Calculated properties

Task: estimate the DFT (r2SCAN) result for BaPtZn2 (Cmcm).
Answer: absolute value of eQV_zz/h at the zinc nucleus 19.5 MHz and highest nuclear quadrupole resonance frequency of zinc 5.82 MHz

Task: estimate the DFT (r2SCAN) result for Ge4La2Pd3Sc (P-4m2).
Answer: absolute value of eQV_zz/h at the scandium nucleus 1.86 MHz and highest nuclear quadrupole resonance frequency of scandium 0.398 MHz

Task: estimate the r2SCAN+rVV10 result for Ba4NiRh2Zn (P-6m2).
Answer: absolute value of eQV_zz/h at the zinc nucleus 24.4 MHz and highest nuclear quadrupole resonance frequency of zinc 7.32 MHz

Q: What does DFT (r2SCAN) give for AuInS (P21/c)?
A: The absolute value of eQV_zz/h at the sulfur nucleus is 6.16 MHz and the highest nuclear quadrupole resonance frequency of sulfur is 3.40 MHz.

Q: What does DFT (r2SCAN) give for K3CmSb2O6 (P-3m1)?
A: The absolute value of eQV_zz/h at the oxygen nucleus is 4.67 MHz and the highest nuclear quadrupole resonance frequency of oxygen is 1.39 MHz.

Q: What does DFT (r2SCAN) give for DyO8RbS2 (Pnna)?
A: The absolute value of eQV_zz/h at the sulfur nucleus is 1.10 MHz and the highest nuclear quadrupole resonance frequency of sulfur is 0.562 MHz.

Task: estimate the DFT (r2SCAN) result for B4Ca2Fe5 (Fmmm).
Answer: absolute value of eQV_zz/h at the boron nucleus 0.722 MHz and highest nuclear quadrupole resonance frequency of boron 0.361 MHz

Task: estimate the DFT (r2SCAN) result for Al4SrZn2 (Cmmm).
Answer: absolute value of eQV_zz/h at the zinc nucleus 3.23 MHz and highest nuclear quadrupole resonance frequency of zinc 0.909 MHz

Task: estimate the r2SCAN+rVV10 result for C6H4Cl2N2NiO (P2/c).
Answer: absolute value of eQV_zz/h at the oxygen nucleus 12.2 MHz, highest nuclear quadrupole resonance frequency of oxygen 3.58 MHz, principal component of the electric field gradient at the nitrogen site 9.86 ×10²¹ V/m², ηQ(N) 0.63, absolute value of eQV_zz/h at the nitrogen nucleus 4.87 MHz and highest nuclear quadrupole resonance frequency of nitrogen 4.42 MHz

Q: What does DFT (r2SCAN) give for RbNbB2O6 (Pmn21)?
A: The absolute value of eQV_zz/h at the niobium nucleus is 17.1 MHz, the highest nuclear quadrupole resonance frequency of niobium is 2.74 MHz, the principal component of the electric field gradient at the boron site is 2.58 ×10²¹ V/m², the ηQ(B) is 0.25, the absolute value of eQV_zz/h at the boron nucleus is 2.53 MHz and the highest nuclear quadrupole resonance frequency of boron is 1.28 MHz.

Task: estimate the r2SCAN+U result for Cs2SrPu3O12 (P-1).
Answer: absolute value of eQV_zz/h at the strontium nucleus 25.3 MHz and highest nuclear quadrupole resonance frequency of strontium 3.98 MHz

Task: estimate the r2SCAN+rVV10 result for PdC10N2H8Br2Cl2 (P-1).
Answer: absolute value of eQV_zz/h at the bromine nucleus 567 MHz, highest nuclear quadrupole resonance frequency of bromine 284 MHz, principal component of the electric field gradient at the chlorine site 18.3 ×10²¹ V/m², ηQ(Cl) 0.13, absolute value of eQV_zz/h at the chlorine nucleus 36.2 MHz and highest nuclear quadrupole resonance frequency of chlorine 18.2 MHz